DFT results

Calculations on Ti$_{2}$Zn [Cmcm, No. 63] with DFT (r2SCAN) yield a ρλ along the worst axis of 62.0 ×10⁻¹⁶ Ω m² and a spin polarization of the current of 21 %.

With DFT (r2SCAN), we obtain for CuSe$_{2}$ [C2/m, No. 12] a ρλ along the worst axis of 75.6 ×10⁻¹⁶ Ω m².